Task: estimate the DFT (PBEsol) result for a neutral N vacancy in MgSc3N (Pm-3m) (35-atom cell, from the pure elements).
Answer: energy of formation 4.39 eV

Q: What does HISS+SOC give for the (11-20) surface of LaIrAl2 (R3m) (8.7 Å film) (remark: doubtful: it includes the strain energy of another functional's geometry)?
A: The surface energy per unit area is 1.38 J/m².

Task: estimate the vdW-DF-C09 result for Sr2CN2ClBr (Cm) (remark: doubtful: it includes the strain energy of another functional's geometry).
Answer: heat of formation -1.88 eV atom⁻¹

Q: What does r2SCAN+rVV10 give for ordered Cs0.75Rb0.25ScS2 (R3m, No. 160)?
A: The CBM effective mass is 0.63 m0.

Q: What does DFT (r2SCAN) give for AlGa4N2P3 (R3m, No. 160)?
A: The volume per atom is 16.5 A^3/atom.

Task: estimate the SCAN+rVV10 result for the (101) surface of Sn4PtIr (P4/mmm, No. 123) (t_film = 3.7 Å) (remark: doubtful).
Answer: density of states within about 0.2 eV of the Fermi energy 0.539 states/eV per atom

Task: estimate the hybrid DFT (HSE06) result for LaCN2F (Cmcm).
Answer: theoretical energy band gap 3.97 eV

Task: estimate the DFT (PBEsol) result for WCrCN (P3m1, No. 156).
Answer: softest optical mode frequency at q = 0 (negative if unstable) 230.8 cm⁻¹

Task: estimate the SCAN result for Ca substituting for Ba (7-fold site) in orthorhombic Ba2SiO4 (Pnma) (1 in 8) (remark: doubtful: it includes the strain energy of another functional's geometry).
Answer: substitutional energy 0.09 eV

Task: estimate the r2SCAN+rVV10 result for a neutral oxygen monovacancy (V_O) (site 2 of 6) in angelellite (Fe4As2O11) (P-1, No. 2) (34-atom supercell) (remark: not the ground state).
Answer: total magnetization of the cell 40 μB and maximum site-projected spin moment 4.039 μB

Q: What does DFT (PBEsol) give for a substitutional aluminum impurity at the silicon site (Al_Si) in Ni3Mn2Si (P6_3/mmc, No. 194) (1 out of 6)?
A: The density of states within about 0.4 eV of the Fermi energy is 0.710 states/eV per atom, the electron spin polarization in an energy window around EF is -24.23 %, the total magnetization of the cell is 47.59 μB and the maximum site-projected spin moment is 3.472 μB.

Q: What does hybrid DFT (HSE06) give for the (100) surface of inverse trirutile WCr2O6 (t_film = 4.6 Å) (remark: not the ground state)?
A: The average nearest-neighbor distance is 1.827 Å, the film thickness (nucleus to nucleus) is 4.161 Å and the closest atom–atom distance is 1.789 Å.

Q: What does DFT (r2SCAN) give for a (001)-oriented slab of InAu3 (~10 Å thick, outermost In replaced by Sb) (remark: doubtful)?
A: The density of states within about 0.2 eV of the Fermi energy is 0.280 states/eV per atom.

Q: What does DFT (r2SCAN) give for the (010) surface of SnZnCo (Ama2, No. 40) (t_film = 8.1 Å) (remark: doubtful: the cells may be in different spin or electronic states, so their differences needn't come from the stated change)?
A: The surface energy per unit area is 1.04 J/m².

Task: estimate the r2SCAN+SOC result for a substitutional sulfur impurity at the phosphorus site (S_P) (next to 2 Pd and 2 Si) in PdSi2P3 (Imm2, No. 44) (1 out of 15) (remark: doubtful: the average over energy may be far from the value at the Fermi level itself, and can even change the other way).
Answer: density of states within about 0.4 eV of the Fermi energy 0.159 states/eV per atom

Q: What does MS0 give for GaBP2 (P3m1, No. 156)?
A: The CBM effective mass is 0.40 m0.

Q: What does hybrid DFT (HSE06) give for Co7Fe5 (P3m1, No. 156)?
A: The density of states within about 0.4 eV of the Fermi energy is 0.437 states/eV per atom, the electron spin polarization in an energy window around EF is -48.19 % and the maximum site-projected spin moment is 3.219 μB.

Q: What does hybrid DFT (HSE06) give for a substitutional germanium impurity at the tin site (Ge_Sn) in SnGa2MgN4 (I-42m, No. 121) (1 out of 4) (remark: doubtful: it includes the strain energy of another functional's geometry)?
A: The substitutional energy is -1.08 eV.

Q: What does DFT (r2SCAN) give for a neutral rhodium monovacancy (V_Rh) in Ag2RhMg3 (P-3m1, No. 164) (48-atom supercell, referenced to the pure elements)?
A: The energy of formation is 1.16 eV.

Q: What does MS1 give for a substitutional iodine impurity at the selenium site (I_Se) (site 1 of 8) in ordered TaW0.5Mo0.5Se4 (P3m1, No. 156) (1 out of 24)?
A: The density of states within about 0.4 eV of the Fermi energy is 0.329 states/eV per atom.

Q: What does SevenNet-0 (machine-learned potential) give for Zn substituting for Ag in Hf2AgCu (P4mm) (1 in 8)?
A: The substitutional energy is 0.07 eV.

Task: estimate the DFT (PBEsol) result for a substitutional hafnium impurity at the strontium site (Hf_Sr) in In4Sr2Ba3 (P-3m1, No. 164) (1 out of 8).
Answer: density of states within about 0.4 eV of the Fermi energy 0.744 states/eV per atom

Q: What does r2SCAN+SOC give for a neutral tin antisite on the calcium site (Sn_Ca) in SnInLaCa (F-43m, No. 216) (32-atom supercell, referenced to the pure elements) (remark: doubtful)?
A: The energy of formation is 1.11 eV.

Task: estimate the PET-OMAD-S (machine-learned potential) result for Pt2ScLaGe2 (P-3m1, No. 164) (remark: without LO-TO splitting).
Answer: highest phonon wavenumber at q = 0 (without LO–TO splitting) 231 cm⁻¹

Q: What does DFT (PBEsol) give for BiMg2Ba2AsH2 (P2_1/m, No. 11)?
A: The θD from the mean sound velocity is 239.7 K.

Task: estimate the hybrid DFT (HSE06) result for Al substituting for Ga (site 2 of 5) in Y2PdGa7 (P-4m2) (1 in 28).
Answer: density of states within about 0.4 eV of the Fermi energy 0.249 states/eV per atom

Task: estimate the DFT-LDA result for ordered Mg0.125Hg0.125Zn0.75S0.5Se0.5 (Fmm2, No. 42) (remark: doubtful: it includes the strain energy of another functional's geometry).
Answer: formation energy referenced to the Pmm2 phases of HgZn3S2Se2 and MgZn3S2Se2 -0.866 meV atom⁻¹

Task: estimate the DFT (PBEsol) result for TaScN2 (P6_3/mmc, No. 194).
Answer: density of states within about 0.2 eV of the Fermi energy 0.022 states/eV per atom

Q: What does MS-PBEl give for InAg2Zr (P4mm, No. 99)?
A: The density of states within about 0.2 eV of the Fermi energy is 0.580 states/eV per atom and the mean carrier speed at the Fermi energy is 4.990 10⁵ m/s.

Q: What does HSE06+SOC give for a substitutional gadolinium impurity at the lanthanum site (Gd_La) in LaNa2O6I (R-3, No. 148) (1 out of 7)?
A: The theoretical largest Eg near the Fermi energy is 4.404 eV, the theoretical energy separation between the highest filled and lowest empty states is 4.404 eV, the total magnetization of the cell is 6.951 μB, the maximum site-projected spin moment is 6.793 μB and the magnitude of the largest atomic orbital magnetic moment is 0.011 μB.

Q: What does DFT (PBEsol) give for CuAg4S2 (R-3m, No. 166)?
A: The heat of formation is 0.00 eV atom⁻¹.

Task: estimate the hybrid DFT (HSE06) result for the (110) surface of Co3Ti2Y (P4/mmm, No. 123) (t_film = 8.4 Å).
Answer: theoretical energy band gap 0.00 eV